LaCdIn2Al4 intermetallic [P4/mmm, #123], -1.5% axial strain in the [110] direction
functional: hybrid DFT (HSE06)
density of states within about 0.2 eV of the Fermi energy: 0.283 states/eV per atom

VMn2 intermetallic [Fd-3m, #227]
functional: PBEsol+SOC
density of states within about 0.2 eV of the Fermi energy: 1.733 states/eV per atom

TaNi7 intermetallic [P-6m2, #187]
functional: DFT (PBEsol)
remark: doubtful: the average over energy may be far from the value at the Fermi level itself, and can even change the other way
density of states within about 0.2 eV of the Fermi energy: 1.390 states/eV per atom

ordered HgBeS1.5Te0.5 [P4mm, #99]
functional: hybrid DFT (HSE06)
density of states within about 0.2 eV of the Fermi energy: 0.184 states/eV per atom

manganese iron selenide (MnFeSe2) [P-4m2, #115], +1.5% axial strain in the [001] direction
functional: r2SCAN+D3(BJ)
density of states within about 0.2 eV of the Fermi energy: 0.472 states/eV per atom
average Fermi velocity: 3.606 10⁵ m/s
spin polarisation near the Fermi level: 0.30 %
maximum atom-resolved spin moment: 2.771 Bohr magnetons
ΔE vs. the undeformed cell: 0.502 meV atom⁻¹
tension-positive uniaxial stress: 0.595 GPa

CoNiGeSi [Pm, #6], (001) biaxial strain, ε = -0.5%
functional: DFT (r2SCAN)
density of states within about 0.2 eV of the Fermi energy: 0.318 states/eV per atom
ΔE vs. the undeformed cell: 0.662 meV atom⁻¹
average of the two in-plane principal stresses (tension taken as positive): -1.590 GPa

MnCrIr2 intermetallic [P2/m, #10]
functional: DFT (LDA)
density of states within about 0.2 eV of the Fermi energy: 0.815 states/eV per atom

Nb5Co intermetallic [Cmmm, #65]
functional: HSE12
density of states within about 0.2 eV of the Fermi energy: 0.645 states/eV per atom

VRuCoSi3 [Pmm2]
functional: r2SCAN+rVV10
density of states within about 0.2 eV of the Fermi energy: 0.486 states/eV per atom

titanium nickel silicide (TiNiSi2) [Pmmm, #47], same cell size and shape as TiPtSi2
functional: AM05
density of states within about 0.2 eV of the Fermi energy: 0.539 states/eV per atom
average Fermi velocity: 4.009 10⁵ m/s
maximum atom-resolved spin moment: 0.000 Bohr magnetons

beta-USi2, (10-10) plane strained biaxially by +3%, remaining dimensions unchanged
functional: DFT (PBEsol)
density of states within about 0.2 eV of the Fermi energy: 1.874 states/eV per atom
average Fermi velocity: 1.637 10⁵ m/s
spin polarisation near the Fermi level: 50.26 %
maximum atom-resolved spin moment: 1.497 Bohr magnetons
ΔE vs. the undeformed cell: 25.43 meV atom⁻¹
average of the two in-plane principal stresses (tension taken as positive): 7.290 GPa

Ca2Ni6SnC [R-3m], +2.4% biaxial strain in the (0001) plane, other dimensions held
functional: DFT (r2SCAN)
remark: doubtful: the average over energy may be far from the value at the Fermi level itself, and can even change the other way
density of states within about 0.2 eV of the Fermi energy: 0.551 states/eV per atom

lithium bismuth telluride (Li3BiTe4) [I4/mmm, #139]
functional: DFT (PBEsol)
remark: doubtful
density of states within about 0.2 eV of the Fermi energy: 0.844 states/eV per atom

Mg2Ir2Ga3 [C2/m], +2.4% biaxial strain in the (001) plane, other dimensions held
functional: DFT (PBEsol)
density of states within about 0.2 eV of the Fermi energy: 0.400 states/eV per atom
average of the two in-plane principal stresses (tension taken as positive): 4.610 GPa

SnPb3 [Pmmn]
functional: DFT (PBEsol)
density of states within about 0.2 eV of the Fermi energy: 0.239 states/eV per atom

manganese palladium indium phosphide (Mn2Pd4InP) [R-3m, #166]
functional: DFT (PBEsol)
density of states within about 0.2 eV of the Fermi energy: 0.498 states/eV per atom
spin polarisation near the Fermi level: -8.99 %
G_VRH: 36.37 GPa
Young's modulus (Voigt–Reuss–Hill average): 101.1 GPa
elastic stiffness constant C11: 217.9 GPa
elastic stiffness constant C12: 139.7 GPa

ordered Ba0.5Ca0.5Ta0.5Nb0.5O3 [F-43m, #216]
functional: SCAN+rVV10
density of states within about 0.2 eV of the Fermi energy: 0.256 states/eV per atom

Co2RhNi2Al5 intermetallic [Amm2, #38]
functional: DFT (r2SCAN)
density of states within about 0.2 eV of the Fermi energy: 0.498 states/eV per atom

neptunium nickel germanide (NpNi2Ge2) [I4/mmm, #139]
functional: DFT (PBEsol)
remark: not the ground state; doubtful
density of states within about 0.2 eV of the Fermi energy: 2.113 states/eV per atom
maximum atom-resolved spin moment: 3.407 Bohr magnetons

CsCl-type MnPd, (111) plane strained biaxially by -3%, remaining dimensions unchanged
functional: hybrid DFT (HSE06)
remark: not the ground state
density of states within about 0.2 eV of the Fermi energy: 0.464 states/eV per atom
spin polarisation near the Fermi level: -42.60 %
maximum atom-resolved spin moment: 4.420 Bohr magnetons
ΔE vs. the undeformed cell: 27.99 meV atom⁻¹
average of the two in-plane principal stresses (tension taken as positive): -10.07 GPa
measured: unstrained MnPd (P4/mmm): ordered moment = 4.4 μB (for Mn, neutron diffraction)

CuAsSe4 [C2/m, #12], [100]–[010] shear strain: +1.8%
functional: DFT (r2SCAN)
density of states within about 0.2 eV of the Fermi energy: 0.481 states/eV per atom

indium telluride (In3Te2) [R-3m, #166], P = 3 GPa
functional: WC
density of states within about 0.2 eV of the Fermi energy: 0.328 states/eV per atom

Ta2Ti5 [C2/m]
functional: DFT (PBEsol)
density of states within about 0.2 eV of the Fermi energy: 1.952 states/eV per atom

NbAl3 intermetallic [Pmm2, #25]
functional: rSCAN
density of states within about 0.2 eV of the Fermi energy: 0.348 states/eV per atom
average Fermi velocity: 4.046 10⁵ m/s